Calculated properties

At the r2SCAN+rVV10 level, Bi2GaSnTe6 [P21/m] shows a ρ_calc of 6.83 g cm⁻³, an energy above the lowest-energy combination of other phases of 25 meV per atom, an E_coh of 2.93 eV per atom and a total density of states (TDOS) at EF of 0.27 per eV per atom.
According to r2SCAN+rVV10, MoTe [P-1] has a ρ_calc of 8.01 g cm⁻³, an energy above the lowest-energy combination of other phases of 136 meV per atom, an E_coh of 4.37 eV per atom and a total density of states (TDOS) at EF of 0.02 per eV per atom.
According to r2SCAN meta-GGA, SrYO₂ [R3̄m] has a formation energy from the elements of -2.99 eV per atom.
According to r2SCAN meta-GGA, MgSe [P-43m] has an average volume per atom of 28.9 Å^3/atom.
At the r2SCAN+rVV10 level, NbMoMn₃P₅ [Pmc2₁] (non-spin-polarized) shows an average volume per atom of 12.8 Å^3/atom.
According to r2SCAN+rVV10, Na₃Nb₂Se₆ [P3̄1m] has a ρ_calc of 4.40 g cm⁻³, an energy above the lowest-energy combination of other phases of 93 meV per atom, an E_coh of 4.04 eV per atom and a total density of states (TDOS) at EF of 0.54 per eV per atom.
At the r2SCAN+rVV10 level, NbSn₂Bi [P4/nmm] shows a ρ_calc of 8.10 g cm⁻³, an energy above the lowest-energy combination of other phases of 174 meV per atom, an E_coh of 4.01 eV per atom and a total density of states (TDOS) at EF of 0.48 per eV per atom.
At the r2SCAN meta-GGA level, Zr₃OsB₄ [Pmmm] shows a ρ_calc of 8.68 g cm⁻³, an energy above the lowest-energy combination of other phases of 46 meV per atom, an E_coh of 7.15 eV per atom and a total density of states (TDOS) at EF of 0.19 per eV per atom.
At the r2SCAN meta-GGA level, W₃N₅ [Pbca] shows a formation energy from the elements of -0.47 eV per atom.
At the r2SCAN meta-GGA level, TiMn2 [R-3m] shows a ρ_calc of 6.32 g cm⁻³, an energy above the lowest-energy combination of other phases of -17 meV per atom, an E_coh of 3.82 eV per atom and a total density of states (TDOS) at EF of 0.64 per eV per atom.
At the r2SCAN meta-GGA level, RbK2LiGe2Si2 [Pnma] shows an average volume per atom of 29.8 Å^3/atom.
According to r2SCAN meta-GGA, Cu₂P₂O₇ [Fdd2] has a calculated energy gap of 1.54 eV.